Relaxed structures from a DFT study of these cases:
- N on O's site with added H near the interface of amorphous Al2O3 on amorphous InGaZnO4
- N on O's site near the interface of amorphous Al2O3 on amorphous InGaZnO4

They can include metastable forms and reference structures, such as a clean host or a free molecule. Learned potentials proposed many of the starting structures, and made any amorphous part.

A periodic cell (Al52Ga20HIn20NO157Zn20, charge +2), relaxed in r2SCAN:
271
Lattice="11 0 0 0 11 0 0 0 25.6374" pbc="T T T"
O 0.32 9.93 0.241
Ga 8.319 3.744 0.316
O 7.601 9.489 0.281
O 5.61 7.141 0.422
In 2.596 3.94 0.48
Zn 6.989 0.278 0.718
Zn 3.61 0.537 0.685
Ga 5.707 5.303 1.045
O 8.938 5.347 1.066
In 3.569 7.492 1.105
In 9.458 9.11 1.076
O 5.971 3.279 1.185
In 10.953 6.146 1.188
O 1.413 7.728 1.153
O 3.857 5.361 1.351
O 3.161 2.216 1.635
O 9.137 2.67 1.613
O 3.378 9.809 1.594
O 0.469 0.979 1.749
Zn 0.032 2.901 1.65
Zn 1.499 9.67 1.85
O 0.943 4.491 2.198
O 5.848 0.32 2.371
O 9.66 7.548 2.549
O 8.812 10.639 2.455
Ga 5.83 2.155 2.585
O 6.39 5.622 2.837
Zn 8.435 5.836 2.931
Ga 10.389 0.331 3.077
O 4.324 7.696 3.093
Ga 2.866 2.034 3.422
Zn 8.871 2.9 3.5
O 0.408 9.743 3.494
In 4.297 9.89 3.488
O 1.049 6.725 3.744
O 7.184 2.114 3.849
O 4.608 2.713 3.893
Zn 4.982 4.728 3.94
Ga 1.36 4.877 3.982
Ga 10.74 8.005 3.991
In 7.373 10.94 4.131
O 2.938 0.374 4.151
O 9.336 4.587 4.237
Zn 2.869 7.142 4.259
In 6.026 7.333 4.348
O 1.666 3.01 4.362
O 10.131 1.493 4.482
O 6.032 9.396 4.477
O 3.217 5.216 4.609
O 7.929 6.931 5.016
Zn 1.625 10.221 5.013
O 2.97 8.847 5.129
Ga 5.688 2.443 5.511
O 6.14 4.254 5.535
O 8.767 10.067 5.456
Zn 0.142 2.943 5.647
O 10.672 8.162 5.803
O 6.505 0.886 5.935
O 0.85 4.877 5.898
In 8.238 5.006 5.926
O 5.088 6.815 6.205
In 9.764 0.556 6.448
In 2.797 4.061 6.413
O 4.126 2.362 6.647
In 8.657 8.263 6.612
Zn 0.265 6.5 6.691
O 0.813 10.749 6.704
In 3.829 8.26 6.947
O 9.715 2.634 7.022
Zn 2.705 0.887 7.128
O 1.5 2.522 7.185
O 9.397 6.281 7.328
Zn 5.645 5.358 7.418
O 4.1 10.352 7.38
O 1.72 7.61 7.575
In 6.247 10.807 7.661
O 7.403 4.452 7.79
O 7.003 8.822 7.811
Ga 0.73 9.206 7.762
O 8.344 0.432 8.055
O 3.971 4.526 8.165
In 8.033 2.553 8.452
O 10.028 8.979 8.517
Ga 4.319 2.627 8.615
O 6.023 1.861 8.681
In 0.207 3.015 8.762
Zn 8.609 5.523 8.954
O 4.159 8.216 9.043
O 3.238 1.08 9.137
O 1.832 9.672 9.272
Ga 3.781 10.097 9.315
O 10.857 1.104 9.505
O 5.9 5.978 9.502
O 9.406 3.821 9.61
Zn 2.116 7.58 9.567
In 6.265 8.099 9.63
In 9.273 10.865 9.825
O 5.626 10.334 9.898
Zn 1.533 0.437 10.036
O 1.594 3.832 10.07
Ga 9.892 7.865 10.107
Ga 4.363 5.168 10.174
O 8.236 7.02 10.17
O 0.36 6.84 10.328
O 4.358 3.305 10.427
Zn 6.106 1.29 10.567
O 8.078 1.497 10.558
O 3.008 6.361 10.771
O 9.719 9.383 11.16
Ga 2.737 2.9 11.288
Zn 6.992 5.827 11.425
O 3.368 9.326 11.53
In 9.077 2.969 11.604
In 1.084 5.263 11.587
O 2.03 1.258 11.686
O 5.922 8.216 11.883
O 5.12 5.666 12.019
Ga 4.206 7.337 11.959
Zn 5.05 10.229 12.081
O 5.24 1.169 12.224
O 10.88 3.446 12.339
O 8.036 4.576 12.372
O 2.658 4.098 12.666
Ga 2.25 9.119 13.015
Ga 9.884 9.391 13.028
Ga 0.993 1.026 13.148
O 10.263 0.242 13.176
O 0.507 8.425 13.382
Zn 4.312 4.592 13.52
O 3.264 7.628 13.497
O 0.416 5.636 13.558
O 8.484 8.425 13.614
Ga 6.043 1.805 13.731
O 7.914 2.079 13.693
Ga 6.694 8.42 13.72
O 5.948 10.122 13.89
O 5.927 3.632 13.994
O 1.923 10.656 13.961
Al 0.088 3.956 14.09
Al 7.726 4.054 14.059
O 0.786 2.284 14.418
Al 0.605 7.036 14.578
O 9.444 3.717 14.846
In 9.49 1.319 14.892
O 7.5 5.585 15.024
O 5.699 7.569 15.056
O 5.128 1.295 15.323
O 4.162 5.674 15.311
Al 3.764 7.527 15.308
O 3.589 9.425 15.339
Al 5.015 10.507 15.309
O 2.028 6.811 15.576
O 10.28 7.234 15.697
Al 2.119 10.348 15.737
O 3.077 3.384 15.813
O 0.717 4.257 15.949
Al 5.871 5.82 15.879
O 9.409 10.443 15.902
Al 1.457 2.493 16.141
Al 2.493 5.091 16.058
Al 8.658 6.495 16.085
O 2.28 0.942 16.372
Al 4.606 2.719 16.41
O 0.766 9.452 16.424
Al 10.041 8.868 16.531
N 8.081 10.838 16.504
O 10.615 1.929 16.644
O 8.335 8.157 16.606
Al 9.888 3.638 16.71
O 5.774 4.032 16.715
O 5.544 9.954 16.906
O 8.168 2.822 17.097
Al 7.192 9.334 17.096
O 9.029 5.152 17.195
O 3.974 7.592 17.332
O 6.747 6.19 17.431
Al 7.304 4.347 17.591
H 6.006 0.515 17.708
Al 8.143 1.216 17.745
O 2.509 5.236 17.844
O 2.899 10.136 17.839
O 4.304 1.904 17.975
Al 4.335 9.176 17.96
O 1.625 2.601 18.096
Al 2.683 1.017 18.222
Al 1.208 9.549 18.192
O 6.533 0.81 18.475
O 10.398 3.546 18.538
Al 2.845 6.833 18.474
O 10.256 9.096 18.501
Al 10.963 1.825 18.662
Al 1.204 4.314 18.714
O 1.454 7.894 18.698
O 6.868 8.701 18.724
O 0.933 0.212 18.827
O 9.393 0.901 18.916
O 0.158 5.739 18.988
Al 7.24 6.941 18.983
O 7.617 4.516 19.342
Al 9.463 5.029 19.256
O 8.959 6.841 19.316
Al 10.729 7.407 19.333
Al 5.074 1.558 19.585
O 4.646 9.324 19.724
Al 9.525 10.317 19.677
O 3.387 0.817 20.001
O 3.601 6.685 20.088
Al 6.375 9.811 20.081
O 6.138 6.391 20.286
O 1.953 4.228 20.385
O 0.513 1.93 20.47
O 5.973 2.833 20.505
O 8.056 10.135 20.555
Al 1.001 0.22 20.727
Al 6.339 4.62 20.705
O 5.796 0.392 20.826
O 1.971 9.694 20.759
O 9.814 4.725 20.994
Al 3.671 10.243 21
Al 2.997 5.433 21.147
O 0.058 7.492 21.071
O 10.474 10.388 21.112
Al 5.016 7.491 21.177
Al 1.348 3.002 21.518
O 6.315 8.757 21.596
O 4.438 4.575 21.711
Al 6.695 1.69 21.802
Al 1.632 8.17 21.781
Al 0.077 5.788 21.851
O 3.616 8.47 22.009
O 1.857 6.325 22.165
Al 7.727 9.643 22.23
O 8.324 2.376 22.257
O 7.238 4.872 22.291
Al 8.912 4.215 22.433
O 1.089 0.439 22.533
O 2.736 2.455 22.526
O 0.513 4.008 22.669
O 3.955 10.963 22.733
Al 4.211 3.323 22.911
Al 10.682 10.254 22.904
O 5.149 6.747 23.03
O 7.12 0.137 23.059
O 5.645 2.297 23.144
O 9.162 9.088 23.074
O 9.823 5.929 23.155
Al 2.546 0.854 23.31
O 0.828 8.868 23.304
Al 6.562 5.841 23.613
Al 4.168 8.108 23.642
Al 5.436 10.969 23.739
Al 9.312 7.453 23.812
Al 8.744 1.72 23.871
O 10.072 0.565 24.19
O 9.362 3.544 24.226
O 7.581 7.212 24.175
O 5.403 9.245 24.284
Al 0.137 3.965 24.355
O 4.118 3.509 24.676
O 2.871 8.018 24.777
O 2.211 0.536 24.969
Al 5.769 2.698 25.029
O 6.617 4.658 24.996
Al 1.079 8.393 25.036
O 7.553 1.999 25.189
O 1.025 5.184 25.24
Al 6.588 8.287 25.197
O 5.26 0.866 25.278
O 10.297 7.669 25.271
O 0.667 2.606 25.36
Al 0.507 0.766 25.509

A periodic cell (Al52Ga20HIn20NO157Zn20), relaxed in r2SCAN:
271
Lattice="11 0 0 0 11 0 0 0 25.6374" pbc="T T T"
O 7.628 9.486 0.24
O 0.334 9.928 0.241
Ga 8.321 3.745 0.324
In 2.607 3.947 0.481
O 5.749 7.165 0.635
Zn 6.966 0.255 0.678
Zn 3.636 0.531 0.708
Ga 5.728 5.287 1.09
O 9.004 5.321 1.083
In 3.625 7.508 1.079
O 1.442 7.72 1.129
In 9.465 9.106 1.091
O 5.924 3.236 1.183
In 10.989 6.148 1.176
O 3.873 5.382 1.313
O 3.133 2.213 1.618
O 9.097 2.65 1.617
Zn 10.994 2.889 1.646
O 3.399 9.774 1.563
O 0.442 0.974 1.759
Zn 1.526 9.644 1.846
O 0.952 4.458 2.161
O 5.766 0.294 2.258
O 9.677 7.521 2.536
O 8.85 10.568 2.546
Ga 5.834 2.096 2.573
O 6.426 5.544 2.88
Zn 8.475 5.783 2.947
Ga 10.428 0.304 3.135
O 4.371 7.691 3.084
Ga 2.878 2.007 3.408
In 4.372 9.878 3.445
Zn 8.864 2.823 3.528
O 0.443 9.703 3.483
O 1.102 6.699 3.664
O 7.18 2.006 3.835
O 4.624 2.663 3.88
Ga 1.358 4.85 3.943
Zn 5.02 4.677 3.996
Ga 10.782 7.952 3.964
O 2.949 0.321 4.076
Zn 2.924 7.1 4.241
O 1.658 2.971 4.336
O 9.324 4.519 4.252
In 6.086 7.319 4.316
In 7.52 10.917 4.287
O 6.136 9.391 4.405
O 10.098 1.444 4.528
O 3.218 5.166 4.539
O 7.964 6.891 5.045
Zn 1.669 10.161 4.99
O 3.021 8.809 5.104
Ga 5.683 2.363 5.523
Zn 0.064 2.89 5.603
O 6.165 4.166 5.552
O 8.851 10.109 5.695
O 0.807 4.85 5.826
O 10.692 8.072 5.755
O 6.579 0.865 6.01
In 8.265 4.96 5.969
O 5.081 6.774 6.119
In 2.744 3.976 6.306
O 4.066 2.259 6.533
Zn 0.288 6.463 6.707
In 8.718 8.217 6.663
O 0.917 10.679 6.699
In 9.864 0.504 6.835
In 3.89 8.244 6.922
O 9.644 2.626 7.045
Zn 2.682 0.856 7.066
O 1.422 2.494 7.125
O 4.133 10.345 7.331
Zn 5.587 5.313 7.384
O 9.427 6.222 7.387
O 1.768 7.566 7.579
O 7.396 4.438 7.806
O 6.981 8.765 7.793
Ga 0.824 9.173 7.805
In 6.316 10.798 7.753
O 3.892 4.451 7.99
O 8.344 0.389 8.358
O 10.105 8.878 8.425
In 7.983 2.554 8.518
Ga 4.271 2.672 8.508
O 5.957 1.906 8.601
In 0.192 3.052 8.731
Zn 8.528 5.487 9.023
O 4.132 8.25 9.022
O 3.204 1.147 9.057
O 10.861 0.988 9.15
Ga 3.779 10.146 9.228
O 5.826 5.976 9.301
O 1.873 9.701 9.309
O 9.43 3.806 9.648
Zn 2.214 7.522 9.564
In 6.24 8.02 9.583
O 5.547 10.441 9.865
Zn 1.52 0.514 9.97
O 1.558 3.895 10.044
Ga 9.915 7.877 9.994
O 8.273 7.002 10.211
In 9.303 0.185 10.309
O 4.41 3.344 10.396
Ga 4.596 5.21 10.391
O 0.422 6.927 10.406
Zn 5.905 1.419 10.528
O 7.848 1.736 10.617
O 3.106 6.341 10.815
Ga 2.743 2.99 11.194
O 9.663 9.319 11.181
O 2.071 1.341 11.614
In 9.108 3.013 11.676
In 1.103 5.337 11.66
O 5.85 8.277 11.665
O 3.324 9.333 11.682
Zn 7.312 6.345 11.999
Ga 4.185 7.441 11.989
Zn 5.184 10.131 12.028
O 10.083 1.015 12.139
O 5.287 5.793 12.105
O 5.178 1.069 12.243
O 10.945 3.596 12.337
O 8.044 4.604 12.473
O 2.699 4.164 12.607
Ga 0.743 1.331 12.86
Ga 9.685 8.789 12.93
Ga 2.135 9.117 13.068
O 8.174 7.798 13.217
O 0.417 8.231 13.388
Zn 4.3 4.702 13.486
O 3.113 7.525 13.499
Ga 5.919 1.844 13.686
O 0.327 5.636 13.699
O 7.767 2.062 13.825
O 1.305 10.675 13.821
O 5.831 3.653 14.03
O 6.015 10.036 13.999
Al 7.654 4.043 14.101
Al 10.987 3.952 14.118
H 10.717 10.308 14.192
Ga 6.813 8.403 14.29
O 0.744 2.316 14.377
O 9.747 10.092 14.359
Al 0.427 7.014 14.741
O 9.355 3.673 14.893
O 7.381 5.58 15.038
O 5.465 7.454 15.039
O 3.33 9.555 15.076
In 9.058 1.239 15.212
Al 4.851 10.534 15.226
O 5.019 1.305 15.253
O 4.01 5.626 15.326
Al 3.607 7.477 15.27
Al 1.86 10.476 15.552
O 1.884 6.823 15.683
O 3.001 3.366 15.805
O 10.017 7.421 15.768
Al 5.742 5.795 15.888
O 0.632 4.243 15.993
Al 2.395 5.05 16.046
O 7.86 8.381 15.986
Al 1.384 2.478 16.098
Al 9.675 9.29 16.136
Al 8.421 6.552 16.184
O 2.246 0.958 16.304
O 0.467 9.706 16.346
Al 4.558 2.729 16.359
O 10.58 1.899 16.633
Al 9.882 3.62 16.711
N 8.473 10.778 16.682
O 5.709 4.09 16.752
O 5.416 9.896 16.76
Al 7.116 9.606 17.1
O 8.056 2.697 17.162
O 8.961 5.104 17.161
O 3.866 7.633 17.229
O 6.825 6.295 17.347
Al 7.283 4.3 17.588
O 2.464 5.218 17.815
O 2.776 10.131 17.767
Al 8.059 1.109 17.944
O 4.331 1.886 17.896
Al 4.224 9.215 17.872
O 1.594 2.593 18.075
Al 1.007 9.605 18.08
Al 2.667 1.015 18.165
Al 2.696 6.869 18.329
O 10.368 3.549 18.532
O 1.352 7.957 18.549
O 6.974 8.745 18.641
O 10.198 9.156 18.61
O 6.562 0.462 18.654
Al 10.951 1.831 18.709
Al 1.174 4.314 18.702
O 0.907 0.224 18.846
O 0.132 5.761 18.944
Al 7.22 6.977 18.975
O 9.386 0.985 19.069
Al 9.444 5.049 19.231
O 8.939 6.852 19.238
O 7.559 4.577 19.323
Al 10.698 7.462 19.277
Al 5.149 1.49 19.457
O 4.655 9.285 19.634
Al 9.545 10.364 19.752
O 3.393 0.858 19.897
O 3.491 6.746 19.919
Al 6.446 9.987 19.917
O 6.032 6.429 20.188
O 6.011 2.776 20.44
O 1.944 4.257 20.361
O 0.562 1.938 20.485
O 8.061 10.234 20.616
Al 6.258 4.633 20.702
Al 4.901 7.736 20.748
Al 1.05 0.216 20.754
O 2.113 9.749 20.848
O 5.605 0.34 20.891
O 9.799 4.743 20.963
O 0.109 7.499 21.014
Al 3.801 10.433 20.969
Al 3.005 5.497 21.057
O 10.535 10.375 21.149
Al 1.387 3.024 21.518
O 6.297 8.751 21.452
O 4.455 4.611 21.594
Al 6.645 1.667 21.823
Al 0.089 5.803 21.82
Al 1.682 8.187 21.777
O 3.686 8.272 21.995
O 1.871 6.315 22.137
Al 7.657 9.611 22.211
O 8.308 2.349 22.255
O 7.231 4.887 22.262
Al 8.901 4.198 22.394
O 2.782 2.484 22.515
O 1.091 0.485 22.568
O 0.505 4.008 22.648
O 3.92 10.931 22.77
Al 4.228 3.422 22.903
Al 10.682 10.263 22.926
O 7.02 0.104 23.029
O 9.127 9.089 23.048
O 5.676 2.434 23.12
O 9.844 5.95 23.122
Al 2.553 0.888 23.342
O 0.826 8.863 23.294
O 5.077 6.448 23.538
Al 4.199 7.916 23.632
Al 6.626 5.765 23.694
Al 9.333 7.466 23.8
Al 5.393 10.831 23.759
Al 8.762 1.742 23.88
O 10.059 0.554 24.2
O 9.356 3.552 24.199
O 7.624 7.171 24.194
Al 0.135 3.966 24.339
O 5.422 9.121 24.255
O 4.122 3.52 24.674
O 2.883 8.037 24.759
O 2.216 0.566 24.998
Al 5.767 2.673 25.014
Al 1.101 8.395 25.029
O 6.73 4.601 25.071
O 5.235 0.843 25.207
O 7.551 1.957 25.178
O 1.041 5.177 25.213
Al 6.617 8.224 25.221
O 10.314 7.677 25.261
O 0.625 2.6 25.351
Al 0.508 0.764 25.527

A periodic cell (Al52Ga20HIn20NO157Zn20), relaxed in r2SCAN:
271
Lattice="11 0 0 0 11 0 0 0 25.6374" pbc="T T T"
O 7.621 9.494 0.23
O 0.318 9.928 0.234
Ga 8.3 3.738 0.317
In 2.592 3.95 0.487
Zn 6.935 0.258 0.648
O 5.736 7.164 0.624
Zn 3.645 0.524 0.712
Ga 5.716 5.289 1.096
O 8.992 5.316 1.061
In 3.609 7.508 1.081
O 1.423 7.715 1.118
In 9.453 9.1 1.098
O 5.926 3.237 1.178
In 10.976 6.141 1.165
O 3.861 5.385 1.309
O 3.384 9.751 1.544
O 3.119 2.214 1.608
O 9.079 2.643 1.602
Zn 10.976 2.882 1.648
O 0.434 0.969 1.754
Zn 1.516 9.638 1.844
O 5.668 0.308 2.167
O 0.939 4.452 2.155
O 9.682 7.505 2.532
Ga 5.818 2.084 2.563
O 8.853 10.542 2.568
O 6.42 5.545 2.878
Zn 8.467 5.772 2.933
Ga 10.433 0.294 3.137
O 4.375 7.689 3.084
Ga 2.876 1.997 3.399
In 4.384 9.876 3.419
Zn 8.84 2.806 3.519
O 0.449 9.693 3.488
O 1.118 6.693 3.663
O 7.167 1.95 3.814
O 4.62 2.654 3.877
Ga 1.357 4.84 3.94
O 2.946 0.302 4.044
Zn 5.026 4.671 4.013
Ga 10.791 7.937 3.964
O 9.297 4.508 4.232
O 1.655 2.956 4.328
Zn 2.938 7.092 4.259
In 6.096 7.328 4.316
O 6.169 9.404 4.349
In 7.579 10.91 4.355
O 10.076 1.451 4.499
O 3.216 5.152 4.54
Zn 1.685 10.149 4.994
O 7.969 6.894 5.053
O 3.048 8.805 5.114
Ga 5.673 2.336 5.526
O 6.173 4.135 5.546
Zn 0.055 2.846 5.599
O 0.794 4.821 5.814
O 10.705 8.051 5.756
O 8.899 10.112 5.759
O 6.579 0.849 6.034
In 8.265 4.954 5.963
O 5.091 6.76 6.111
In 2.734 3.941 6.295
O 4.057 2.227 6.527
Zn 0.295 6.436 6.701
In 8.734 8.202 6.687
O 0.943 10.65 6.71
In 3.914 8.235 6.935
In 9.899 0.474 6.954
Zn 2.694 0.818 7.098
O 1.412 2.467 7.126
O 9.638 2.601 7.055
Zn 5.587 5.298 7.388
O 9.437 6.201 7.38
O 4.135 10.319 7.387
O 1.787 7.528 7.574
O 7.401 4.437 7.8
O 6.979 8.751 7.794
Ga 0.841 9.131 7.803
In 6.297 10.79 7.789
O 3.891 4.431 7.968
O 8.316 0.377 8.404
O 10.12 8.857 8.432
In 7.973 2.554 8.526
Ga 4.261 2.662 8.51
O 5.95 1.905 8.611
In 0.19 3.059 8.729
Zn 8.536 5.489 9.021
O 4.149 8.203 9.033
O 10.831 0.979 9.133
O 3.202 1.147 9.067
O 5.843 5.948 9.311
O 1.865 9.681 9.308
Ga 3.775 10.082 9.31
O 9.431 3.806 9.648
Zn 2.236 7.459 9.55
In 6.268 7.991 9.591
Zn 1.508 0.507 9.928
O 5.553 10.433 9.889
O 1.556 3.91 10.035
Ga 9.937 7.892 10.038
O 8.298 7 10.218
In 9.276 0.198 10.342
O 4.409 3.33 10.401
Ga 4.632 5.188 10.425
O 0.447 6.93 10.414
Zn 5.889 1.436 10.544
O 7.836 1.763 10.639
O 3.132 6.315 10.833
Ga 2.728 2.988 11.185
O 9.682 9.344 11.198
O 2.026 1.352 11.569
O 3.359 9.324 11.578
In 9.117 3.033 11.682
In 1.115 5.339 11.672
O 5.882 8.264 11.671
Zn 7.376 6.361 12.046
Ga 4.227 7.421 11.986
Zn 5.22 10.12 12.036
O 5.314 5.777 12.131
O 10.072 1.024 12.159
O 5.203 1.056 12.267
O 10.941 3.631 12.343
O 8.028 4.585 12.506
O 2.708 4.14 12.618
Ga 0.756 1.236 12.869
Ga 2.121 9.105 12.935
Ga 9.703 8.944 12.996
O 8.216 7.813 13.215
O 0.433 8.267 13.366
Zn 4.323 4.663 13.49
O 3.147 7.596 13.479
Ga 5.963 1.797 13.719
O 0.383 5.637 13.714
O 1.513 10.689 13.723
O 7.801 2.043 13.9
O 6.021 10.038 14.016
O 5.836 3.609 14.08
Al 7.663 4.013 14.14
Al 10.982 3.954 14.121
Ga 6.859 8.417 14.286
O 0.64 2.242 14.389
O 9.518 10.088 14.407
Al 0.452 7.047 14.712
O 9.364 3.708 14.911
O 5.49 7.478 15.042
In 9.212 1.086 15.096
O 7.384 5.568 15.066
O 3.368 9.527 15.199
O 5.035 1.286 15.281
O 4.02 5.647 15.302
Al 3.622 7.526 15.261
Al 4.873 10.515 15.264
Al 1.849 10.463 15.461
O 1.903 6.842 15.67
O 10.034 7.415 15.739
O 3.01 3.359 15.767
Al 5.742 5.826 15.89
O 0.651 4.213 15.98
Al 2.406 5.06 16.01
O 7.873 8.365 16.012
Al 9.681 9.293 16.03
Al 1.396 2.469 16.069
Al 8.448 6.553 16.174
O 2.224 0.928 16.287
Al 4.58 2.748 16.33
O 0.481 9.7 16.311
O 10.565 1.881 16.692
Al 9.841 3.602 16.705
O 5.693 4.121 16.773
O 5.467 9.909 16.806
N 8.53 10.775 16.8
Al 7.166 9.574 17.125
O 8.048 2.756 17.207
O 8.979 5.125 17.189
O 3.895 7.639 17.239
O 6.83 6.304 17.37
Al 7.266 4.356 17.602
O 2.478 5.223 17.788
O 2.784 10.161 17.849
Al 7.976 1.146 17.868
O 4.338 1.904 17.878
Al 4.226 9.23 17.866
Al 1.014 9.608 18.041
Al 2.706 1.021 18.124
O 1.636 2.597 18.054
Al 2.711 6.873 18.308
O 10.386 3.551 18.53
O 1.364 7.96 18.524
Al 0.031 1.863 18.625
O 10.217 9.135 18.62
O 6.55 0.525 18.688
Al 1.194 4.33 18.678
O 7.002 8.76 18.686
O 0.808 0.217 18.826
O 0.15 5.765 18.937
Al 7.234 6.985 18.995
O 9.304 1.101 19.203
Al 9.454 5.067 19.211
O 7.561 4.602 19.342
O 8.956 6.864 19.257
Al 10.725 7.46 19.265
Al 5.129 1.528 19.457
O 4.656 9.303 19.639
Al 9.536 10.271 19.749
O 3.361 0.895 19.891
O 3.49 6.755 19.91
Al 6.425 10.013 19.923
H 9.101 1.579 20.034
O 6.035 6.451 20.205
O 1.949 4.256 20.343
O 0.532 1.954 20.45
O 6.002 2.799 20.439
O 8.049 10.292 20.616
Al 1.035 0.229 20.728
Al 6.252 4.655 20.709
Al 4.894 7.754 20.745
O 2.094 9.764 20.833
O 5.574 0.366 20.893
O 9.808 4.741 20.944
Al 3.002 5.505 21.043
O 0.116 7.514 21.005
Al 3.779 10.459 20.95
O 10.505 10.417 21.144
Al 1.379 3.027 21.499
O 6.293 8.781 21.453
O 4.449 4.626 21.588
Al 6.606 1.685 21.825
Al 0.091 5.811 21.805
Al 1.685 8.197 21.771
O 3.671 8.28 21.991
O 1.866 6.317 22.126
O 8.316 2.325 22.185
Al 7.645 9.635 22.214
O 7.231 4.894 22.265
Al 8.909 4.242 22.39
O 1.081 0.512 22.541
O 2.775 2.496 22.505
O 0.5 4.01 22.634
O 3.897 10.936 22.756
Al 4.21 3.447 22.904
Al 10.679 10.279 22.922
O 6.997 0.122 23.024
O 9.119 9.098 23.028
O 5.672 2.478 23.113
O 9.825 5.961 23.091
Al 2.54 0.901 23.337
O 0.821 8.881 23.283
O 5.068 6.453 23.521
Al 4.183 7.915 23.629
Al 6.615 5.771 23.695
Al 5.367 10.827 23.745
Al 8.751 1.746 23.847
Al 9.319 7.475 23.788
O 10.047 0.559 24.177
O 9.342 3.552 24.157
O 7.612 7.181 24.186
O 5.407 9.123 24.25
Al 0.128 3.951 24.326
O 4.103 3.534 24.673
O 2.865 8.028 24.75
O 2.208 0.565 24.991
Al 5.752 2.688 25.005
Al 1.087 8.398 25.023
O 7.541 1.967 25.148
O 6.714 4.605 25.065
O 5.214 0.861 25.168
O 1.023 5.167 25.201
O 10.301 7.679 25.244
Al 6.605 8.229 25.219
O 0.6 2.591 25.344
Al 0.502 0.761 25.53
